First-principles data

Q: What does r²SCAN give for an In atom (with a share of the trapped electrons; neighbours O at 2.13, 2.14, 2.16, 2.32 and 2.38 Å; nearest metal In at 2.95 Å; 2.51 Å from the defect) at interstitial H (charge -1; as a hydroxyl; nearest metals In at 2.5 Å, Zn at 2.6 Å, In at 2.6 Å, Ga at 2.8 Å and Zn at 2.8 Å) in amorphous InGaZnO4 (cooled at 3 K/ps) (remark: a learned potential made the glass; it may ionize in a larger cell; metals trap two of the electrons, and in HSE06 such forms are almost never as stable as charge +1)?
A: The change in s-orbital occupation in the atomic sphere relative to the same atom in the defect-free structure is 0.06.

Q: What does HSE give for Ge replacing Si paired with Ge replacing Si in α-quartz silica (charge -1, spin 1/2, about C1 symmetry, nucleus: O with 2 Ge at 1.72 to 1.92 Å, 1.92 Å from the atom with the most spin) (remark: this charge is never the stable one; the sign means little, as η is near 1)?
A: The quadrupolar coupling constant χ of oxygen-17 is 6.04 MHz and the η_EFG is 0.95.

Task: estimate the HSE06 on r²SCAN geometries result for an O atom (neighbours Ga at 1.89 Å (which has 4 O), Ga at 1.95 Å (3 O), Ga at 2.02 Å (5 O); 2.61 Å from the defect) at an O vacancy (charge +1; the missing O was bonded to 3 Ga; nearest metals Ga at 1.8 Å, Ga at 2.2 Å, Ga at 2.2 Å, Ga at 2.7 Å and Ga at 3.4 Å) in amorphous oxide of In and Ga in the atomic ratio 1:5 (remark: not checked against measurements; a learned potential made the glass; this form is never the stable one in HSE06).
Answer: ¹⁷O isotropic hyperfine coupling constant -82.0 MHz, ¹⁷O hyperfine principal value (smallest in magnitude) -71.0 MHz, oxygen-17 principal hyperfine parameter A of intermediate magnitude -72.0 MHz and principal ¹⁷O hyperfine coupling constant of largest magnitude -103 MHz

Q: What does HSE give for N replacing O in cubic yttrium oxide [#206] (defect charge 0, electron spin 1/2, point symmetry ~C1)?
A: The total net spin on nitrogen atoms is 0.86 electrons, the total net spin on oxygen atoms is 0.10 electrons and the total net spin on yttrium atoms is 0.03 electrons.

Task: estimate the RPBE//r²SCAN+rVV10 result for the reaction HCl(g) → HCl(surface, split or whole) on Si(111)-H surface (one H on each top Si atom) at an adsorbed HCl coverage of 0.9 per nm² (A = 1.15 nm² per surface cell) (remark: r2SCAN+rVV10 missed its lab check on metals; a rebuilt layer, which a real surface needn't reach).
Answer: mean ΔE_rxn from zero up to this coverage 0.03 eV

Q: What does rev-vdW-DF2 give for the Se monovacancy in free-standing puckered SnSe monolayer (remark: one charge is never the lowest in HSE06 (negative U); such values missed their lab check)?
A: The transition level ε(0/-) measured from the VBM is 0.96 eV, the transition level ε(0/-) measured down from the CBM is 0.05 eV and the ε(0/-1) − E_vac is -3.57 eV.

Q: What does HSE06-D3(BJ)//r²SCAN+rVV10 give for the reaction butanal → butanal* (bound by its C and its O) on amorphous MoO3 with 4.1 OH per nm² (a model of molybdenum's native oxide) (1.46 nm² cell) (remark: not checked against measurements; one patch of a glass that a learned potential made)?
A: The ΔE, separated reactants → adsorbed products is -0.71 eV.

Q: What does r²SCAN+rVV10 give for Pb single atom on pristine 1H-phase MoS2 monolayer, free-standing (remark: not checked against measurements; assumes that the spin changes freely)?
A: The barrier to cross the sheet from its landing position is 7.11 eV.

Q: What does PBEsol + Landauer transport give for a symmetric Σ5 [001] tilt grain boundary on the (310) plane of CsCl-type RuAl containing Co in place of Ru (with 3.55 solute atoms per square nanometre) (remark: the same calculation in r2SCAN missed its lab check on pure metals' clean boundaries; what a magnetic solute adds depends strongly on the functional; may not be converged)?
A: The solute-induced increase in specific grain boundary resistance is -0.17 fΩ m², the RA product is 2.08 fΩ m², the mean probability of electron backscattering at the interface is 73.2 % and the area-normalized Landauer conductance is 0.3523 ×10¹⁵ S/m².

Task: estimate the HSE06 on r²SCAN+rVV10 geometries result for P42/nmc tetragonal HfO2, Ba on 9.38% of cation sites, compensating O vacancies on 4.69% of O sites (zero pressure, one Hf29Ba3O61 SQS) (remark: not checked against measurements; a more distorted form of the stress-free polar phase is lower; the tetragonal cell is distorted, and is tetragonal only on average).
Answer: highest occupied energy level vs. that of the polar Pca2_1 polymorph, aligned on the anions -0.18 eV and conduction band edge relative to that of the polar Pca21 phase, with levels aligned at the anions 0.57 eV

Q: What does HSE give for an O vacancy with added 2 H near the interface of amorphous Al2O3 on amorphous InGaZnO4 (0.7 Å into the amorphous InGaZnO4 from interface 2) (remark: one site in one model; a lower structure may be missing; the passivant doesn't stay bonded at the defect; an unsure charge correction; its depth differs with its charge; not checked against measurements)?
A: The total detachment energy of 2 H to free atoms, Fermi level at the valence band edge of amorphous InGaZnO4 is 11.34 eV, the energy required to remove 2 H as free atoms, with EF at the mid-gap of amorphous InGaZnO4 is 8.71 eV and the passivation energy gain relative to 2 free H atoms (positive = bound), for the Fermi level at EC in a-InGaZnO4 is 6.09 eV.

Q: What does rev-vdW-DF2//r²SCAN+rVV10 give for the reaction O-[C4H11Si]* + MoCl5 → O-MoCl4* + [C4H11Si]Cl at a full inhibitor layer of butylsilane (bound by SiH3(nBu) + H* → SiC4H11* + H2; 2.7 per nm²) on a-Al2O3 (7.2 OH/nm²) (slab cell with a surface area of 1.11 nm²) (remark: not checked against measurements; an unconfirmed saddle; one patch of a glass that a learned potential made; the slab has a lower form)?
A: The ΔE‡ relative to the separated reactants is -0.28 eV and the energy barrier with respect to the adsorbed state is 0.60 eV.